Calculated properties

Calculations on InVF$_{6}$ (R$\bar{3}$) with r2SCAN+U yield an E$_{f}$ of -3.0 eV/atom. Calculations on Y$_{4}$NiRu$_{2}$ (R$\bar{3}$m) with DFT (r2SCAN) yield an E$_{f}$ of -0.3 eV/atom. With DFT (r2SCAN), we obtain for Zr$_{6}$Rh$_{5}$Pt (Immm) an E$_{f}$ of -0.8 eV/atom. With r2SCAN+U, we obtain for Bi$_{3}$Mn$_{2}$Sb$_{3}$O$_{14}$ (R$\bar{3}$m) an E$_{f}$ of -1.7 eV/atom. With DFT (r2SCAN), we obtain for Ba$_{5}$Ge$_{2}$Si (I4/mcm) an E$_{f}$ of -0.6 eV/atom. Calculations on Na$_{10}$SrSn$_{12}$ (I$\bar{4}$3m) with DFT (r2SCAN) yield an E$_{f}$ of -0.3 eV/atom. Calculations on C$_{12}$H$_{10}$CuN$_{6}$S$_{2}$ (C2/c) with r2SCAN+rVV10 yield an E$_{f}$ of 0.0 eV/atom. With DFT (r2SCAN), we obtain for CaNi3P2 (C2/m) an E$_{f}$ of -0.8 eV/atom. With DFT (r2SCAN), we obtain for UIrPt4 (F-43m) an E$_{f}$ of -0.4 eV/atom. With DFT (r2SCAN), we obtain for YSc$_{2}$Cu$_{2}$ (P4/mbm) an E$_{f}$ of -0.1 eV/atom. Calculations on Ba4Ru3TaO12 (R-3m) with DFT (r2SCAN) yield an E$_{f}$ of -2.4 eV/atom. Calculations on Ca3YbSb3 (Cc) with r2SCAN+rVV10 yield an E$_{f}$ of -1.2 eV/atom. With DFT (r2SCAN), we obtain for SrZnAsH (P4/nmm) an E$_{f}$ of -0.8 eV/atom. Calculations on Nb$_{2}$Ni$_{2}$Pd (P4/mbm) with DFT (r2SCAN) yield an E$_{f}$ of -0.2 eV/atom. With DFT (r2SCAN), we obtain for Mg$_{8}$Pt$_{2}$Si (Immm) an E$_{f}$ of -0.4 eV/atom. With DFT (r2SCAN), we obtain for ZrPd$_{2}$Si$_{2}$ (Cmc2$_{1}$) an E$_{f}$ of -0.8 eV/atom.